Computed values

We ran HSE on V_Ba× (11-fold site) in B₂Ba₂ClO₆Y [#11] (48-atom cell) and found that its theoretical widest gap near the Fermi level is 5.013 eV, its theoretical gap between filled and empty levels is 0.211 eV, its net spin moment of the cell is 2 μB and its largest spin moment on one atom is 0.436 μB.

When a FePt₈(110) slab [#139] (11.7 Å film) is calculated with r²SCAN, the surface energy is 1.96 J/m².